Simulation summary

Ba2TiSnO6 [Fm-3m], neutral vacant barium site (VBa), supercell size: 30 atoms; DFT (PBE) (remark: doubtful: the moment doesn't fit the electron count, so bands are partly filled on this k-mesh); net spin moment of the cell: 1.897 μB; largest spin moment on one atom: 0.164 μB
ScGaS3 [P3m1], nanosheet, 1L nanosheet; TPSS (remark: doubtful: it includes the strain energy of another functional's geometry); formation energy: -1.32 eV/atom
Zr4CN3 [P4/mmm], neutral vacant zirconium site (VZr) (site 2 of 3), +2.4% biaxial strain in the (001) plane, 32-atom supercell; DFT (LDA); density of states within about 0.4 eV of the Fermi level: 0.260 states/eV per atom
Cd2Zn3S4Se(11-20) surface [R3m], slab thickness = 7.9 Å; DFT (r2SCAN); ionization energy: 6.21 eV
Hf4Se3S5 [Cm], nanosheet, 2L; HSE06@PBE; electron affinity: 4.87 eV
CuPt-ordered InGaAs2 [R3m], neutral arsenic-on-gallium antisite (AsGa), 28-atom simulation cell, with respect to the elemental phases; DFT (PBEsol); formation energy: 1.73 eV
BaSrHfTiO6 [F-43m]; DFT (PBE) (remark: doubtful); hole mass (harmonic mean over directions): 1.214 m_e
α-SnO, aluminum atom occupying a tin lattice site (AlSn), doped at 1 in 16, biaxially strained by -0.75% in the (001) plane; vdW-DF-C09 (remark: doubtful: it includes the strain energy of another functional's geometry); substitution energy: -1.37 eV
AlB2-type HfB2, selenium atom occupying a boron lattice site (SeB), site fraction 1/16; DFT (r2SCAN); density of states within about 0.4 eV of the Fermi level: 0.231 states/eV per atom
SnSi3 [P3m1]; DFT (PBE); formation energy: 0.15 eV/atom
WReO6 [P4/mmm], neutral vacant tungsten site (VW), 32-atom simulation cell, with respect to the elemental phases; DFT (PBEsol); formation energy: 15.68 eV
polar orthorhombic ZrO2(1 0 0) surface, slab thickness = 10.5 Å; DFT (PBE) (remark: doubtful: it includes the strain energy of another functional's geometry); surface energy: 1.11 J/m2; vs experiment: ZrO2 (monoclinic, P21/c): mean surface energy = 3.4 J/m² (surface enthalpy, anhydrous surface, averaged over facets, calorimetry on nanoparticles)
Hf3Zr2Se10 [P-3m1], neutral interstitial hydrogen (H_i), supercell size: 45 atoms; DFT (LDA) (remark: doubtful); net spin moment of the cell: 0.001 μB; largest spin moment on one atom: 0.000 μB
Ge2Si [Imma], (100) surface, 5.9 Å film, hydrogen-capped; revPBE (remark: doubtful: it includes the strain energy of another functional's geometry); surface energy relative to the bulk and H2 molecules: 0.292 J/m²
Ga4B2P5Sb [P3m1], neutral phosphorus-on-boron antisite (PB) (site 2 of 2), 36-atom simulation cell, with respect to the elemental phases; DFT (PBE); formation energy: -0.11 eV
Ta6C2N [P312]; DFT (PBE); volume: 13.8 Å³/atom